Calculated properties

Task: estimate the HSE06 hybrid DFT result for Rb₃TlTa₂S₂Br₁₀ [Pmm2, no. 25] (remark: doubtful: it includes the strain energy of another functional's geometry).
Answer: energy of mixing from Tl2TaSBr5 and Rb2TaSBr5 in the I4mm structure 0.023 meV/atom